Computed values

rev-vdW-DF2 gives the surface reaction cyclo[CCH<sub>2</sub>CH<sub>2</sub>CHCHCH<sub>2</sub>CH<sub>2</sub>CH](ads) → cyclo[CCCH<sub>2</sub>CH<sub>2</sub>CHCHCH<sub>2</sub>CH<sub>2</sub>](ads) + H(ads) on Ru(0001) a stretched C-H bond length in the TS geometry (bond breaking) of 1.49 Å, an absolute value of the transition-state imaginary frequency, frozen slab of 750 cm-1, a q<sub>Bader</sub>(ads) at the TS of -0.70 e and a ZPE correction to the forward barrier of -0.09 eV.